First-principles data

PBE0-D3(BJ)//ωB97X-D3(BJ) predicts that the gas-phase dissociation TiCp(OMe)3 → TiCp(OMe)2 + OCH3 (remark: not checked against measurements) has a bond dissociation energy at 0 K of 3.36 eV.